First-principles data

Task: estimate the r²SCAN result for a neutral Si-on-Ge antisite defect (Si_Ge) in Si4C3Ge (P-4m2) (supercell of 32 atoms).
Answer: density of states within about 0.4 eV of the Fermi level 0.138 states/eV per atom

Q: What does PBE give for cubic LaTiO3 (Pm-3m)?
A: The density of states within about 0.4 eV of the Fermi level is 0.451 states/eV per atom.

Task: estimate the r²SCAN+rVV10 result for a P dopant on a S site (P_S) (site 1 of 3) in WReS3Se (P3m1) (16.7% P doping).
Answer: density of states within about 0.4 eV of the Fermi level 0.235 states/eV per atom

Q: What does PBEsol give for a neutral Zn-on-Cd antisite defect (Zn_Cd) in ordered Cd0.5Zn0.5O (P4/mmm) (supercell of 32 atoms) (remark: doubtful)?
A: The density of states within about 0.4 eV of the Fermi level is 0.039 states/eV per atom.

Q: What does optB86b-vdW give for neutral C in an interstitial position (C_i) in Al7Mo (Pm-3) (supercell of 32 atoms)?
A: The density of states within about 0.4 eV of the Fermi level is 0.256 states/eV per atom.

Task: estimate the PBEsol result for a neutral N vacancy defect (v_N) (next to 6 Sc) in Sc3TiN4 (Pm-3m) (supercell of 32 atoms).
Answer: density of states within about 0.4 eV of the Fermi level 0.216 states/eV per atom

Task: estimate the PBEsol result for a neutral Si-on-Ru antisite defect (Si_Ru) in SrHfRu2Si2 (P4mm) (supercell of 24 atoms).
Answer: density of states within about 0.4 eV of the Fermi level 0.606 states/eV per atom

Task: estimate the r²SCAN result for a Ge dopant on a Sb site (Ge_Sb) (next to 4 In) in In4AlN2Sb3 (Cm) (site fraction 1/9).
Answer: density of states within about 0.4 eV of the Fermi level 0.224 states/eV per atom

Q: What does PBEsol give for Nb substituting for Re in ReO3 (P6322) (under +1.5% of biaxial strain in the (0001) plane, 1 in 6)?
A: The density of states within about 0.4 eV of the Fermi level is 0.251 states/eV per atom.

Task: estimate the PBE result for Ti2P (P31m) (remark: doubtful).
Answer: density of states within about 0.4 eV of the Fermi level 0.737 states/eV per atom

Task: estimate the optB88-vdW result for Ni substituting for Ag (site 2 of 3) in Ag3Cu3Sn2 (Pm) (16.7% Ni).
Answer: density of states within about 0.4 eV of the Fermi level 0.282 states/eV per atom

Task: estimate the r²SCAN result for a neutral Lu-on-Pd antisite in LuPd3 (Pm-3m) (32-atom cell) (remark: doubtful).
Answer: density of states within about 0.4 eV of the Fermi level 0.203 states/eV per atom

Task: estimate the optB88-vdW result for WB4 (Immm) ((001) biaxial strain, ε∥ = +1.5%).
Answer: density of states within about 0.4 eV of the Fermi level 0.115 states/eV per atom

Task: estimate the r²SCAN result for ordered TaWGe1.5Si2.5 (Pm).
Answer: density of states within about 0.4 eV of the Fermi level 0.236 states/eV per atom

Task: estimate the PBEsol result for FeSb2 (I4/mcm).
Answer: density of states within about 0.4 eV of the Fermi level 0.844 states/eV per atom and largest spin moment on one atom 1.446 μB

Q: What does PBEsol give for Ti3CN2 (P-3m1)?
A: The density of states within about 0.4 eV of the Fermi level is 0.361 states/eV per atom.

Task: estimate the PW91 result for Li substituting for Mg (site 2 of 3) in MgCd (P3m1) (16.7% Li).
Answer: density of states within about 0.4 eV of the Fermi level 0.350 states/eV per atom

Q: What does PW91 give for Pt5InPb (P4/mmm)?
A: The density of states within about 0.4 eV of the Fermi level is 0.490 states/eV per atom.

Q: What does WC give for Zr2TiN3 (Immm)?
A: The density of states within about 0.4 eV of the Fermi level is 0.387 states/eV per atom.

Q: What does LDA give for a neutral Ti-on-Sn antisite defect (Ti_Sn) in TiSnSe4 (P-3m1) (supercell of 24 atoms)?
A: The density of states within about 0.4 eV of the Fermi level is 0.374 states/eV per atom.

Task: estimate the PBE result for a neutral Zr self-interstitial (Zr_i) in HfZr4C2N3 (Cm) (supercell of 30 atoms).
Answer: density of states within about 0.4 eV of the Fermi level 0.281 states/eV per atom

Q: What does PBEsol give for a two-dimensional (2D) nanosheet of W2MoReS8 (remark: doubtful)?
A: The density of states within about 0.4 eV of the Fermi level is 0.365 states/eV per atom.

Task: estimate the revTPSS result for Pd (remark: doubtful).
Answer: density of states within about 0.4 eV of the Fermi level 1.595 states/eV per atom

Q: What does PBEsol give for Pd substituting for Pt (site 4 of 4) in Zr3TiPt4Si4 (Pm) (1 in 8) (remark: doubtful: the average over energy may be far from the value at the Fermi level itself, and can even change the other way)?
A: The density of states within about 0.4 eV of the Fermi level is 0.339 states/eV per atom.

Q: What does PBEsol give for In2NAs (Pmc2_1)?
A: The density of states within about 0.4 eV of the Fermi level is 0.083 states/eV per atom.

Task: estimate the PBE result for Pt2Si3C3Sn2 (P3m1).
Answer: density of states within about 0.4 eV of the Fermi level 0.260 states/eV per atom

Q: What does LAK give for NbMoAs4 (P1)?
A: The density of states within about 0.4 eV of the Fermi level is 0.388 states/eV per atom.

Q: What does r²SCAN give for WN (P6_3mc)?
A: The density of states within about 0.4 eV of the Fermi level is 0.656 states/eV per atom.

Task: estimate the PBE result for PdIn (P4/mmm) (under +1% of biaxial strain in the (001) plane).
Answer: density of states within about 0.4 eV of the Fermi level 0.368 states/eV per atom

Task: estimate the LDA result for a Zr dopant on a Li site (Zr_Li) in LiGa3 (Pm-3m) (site fraction 1/8).
Answer: density of states within about 0.4 eV of the Fermi level 0.356 states/eV per atom

Q: What does PBE give for Ca2Al3As3 (P4mm)?
A: The density of states within about 0.4 eV of the Fermi level is 0.264 states/eV per atom.

Task: estimate the WC result for a neutral Sn-on-Mg antisite defect (Sn_Mg) in L12 Mg3Sn (supercell of 32 atoms) (remark: doubtful).
Answer: density of states within about 0.4 eV of the Fermi level 0.403 states/eV per atom